Within r²SCAN, the (011) surface of GeNa<sub>2</sub>O<sub>4</sub>Zn (No. 7) (remark: may be polar) is found to have a surface energy of 0.8 J/m2.

Within r²SCAN, the (001) surface of CaFe2O4-type BaLa<sub>2</sub>O<sub>4</sub> is found to have a surface energy of 0.7 J/m2.

The (123) surface of HfMo<sub>6</sub>Ta<sub>5</sub> (No. 71) was studied in r²SCAN+rVV10, where its surface energy equals 3.0 J/m2.

Within r²SCAN+rVV10, the (001) surface of CuGa<sub>3</sub>Hf<sub>2</sub> (No. 8) is found to have a surface energy of 1.9 J/m2.

The (100) surface of nitrate of potash phase II was studied in r²SCAN, where its surface energy equals 0.2 J/m2.

Within r²SCAN+rVV10, the (01-18) surface of Sb3Te2 (R-3m) is found to have a surface energy of 0.4 J/m2.

Within r²SCAN, the (20-21) surface of As<sub>2</sub>CaZn<sub>2</sub> (No. 164) is found to have a surface energy of 0.7 J/m2.

The (111) surface of Cl<sub>2</sub>PtTe (No. 2) was studied in r²SCAN+rVV10, where its surface energy equals 0.3 J/m2.

In the lab, Fe2O3 (haematite, R-3c) shows a mean surface energy of 1.357 J/m² (surface free energy in vacuo). The (01-12) surface of alpha-Fe2O3 (R-3c) was studied in r²SCAN+U, where its surface energy equals 1.3 J/m2.

Within r²SCAN, the (010) surface of SrNb2O6 (Pnma) is found to have a surface energy of 0.9 J/m2.

Within r²SCAN+rVV10, the (11-22) surface of CdI2-type iron dichloride is found to have a surface energy of 0.3 J/m2.

The (102) surface of O<sub>11</sub>V<sub>6</sub> (No. 2) was studied in r²SCAN+rVV10, where its surface energy equals 1.4 J/m2.

Within r²SCAN, the (100) surface of Al<sub>3</sub>La<sub>5</sub>Ni<sub>2</sub> (No. 63) (treated as non-magnetic) is found to have a surface energy of 1.0 J/m2.

Within r²SCAN, the (101) surface of Li2MnSiS4 (I-4) (remark: may be polar) is found to have a surface energy of 0.6 J/m2.

Within r²SCAN, the (01-18) surface of AsInSeZn (No. 160) is found to have a surface energy of 0.5 J/m2.

The (201) surface of Dy<sub>2</sub>O<sub>11</sub>Te<sub>4</sub> (No. 15) was studied in r²SCAN, where its surface energy equals 0.5 J/m2.

The (11-20) surface of Fe<sub>8</sub>TaZr<sub>3</sub> (No. 160) was studied in r²SCAN, where its surface energy equals 2.6 J/m2.

Within r²SCAN+rVV10, the (103) surface of Ni<sub>2</sub>Sb<sub>2</sub>Sm (No. 129) (treated as non-magnetic) is found to have a surface energy of 1.1 J/m2.

Within r²SCAN+rVV10, the (21-31) surface of InPF6 (R-3) is found to have a surface energy of 0.2 J/m2.

The (100) surface of spinel ZnIn2O4 (Fd-3m) was studied in r²SCAN, where its surface energy equals 1.1 J/m2.

Within r²SCAN, the (311) surface of C15 HfW2 (Fd-3m) is found to have a surface energy of 3.2 J/m2.

Within r²SCAN, the (101) surface of BaFeO4 (I41/a) (remark: perhaps lowered by a distortion) is found to have a surface energy of 0.9 J/m2.

The (110) surface of As16S17 (P2) was studied in r²SCAN+rVV10, where its surface energy equals 0.1 J/m2.

Within r²SCAN, the (100) surface of Ge<sub>3</sub>Mg<sub>2</sub>O<sub>8</sub> (No. 212) is found to have a surface energy of 1.2 J/m2.